Simulation summary

Ca₂O₃Ta (C2/m) | GGA-PBEsol | mean distance from the Ta site to its 6 nearest neighbours: 2.266 Å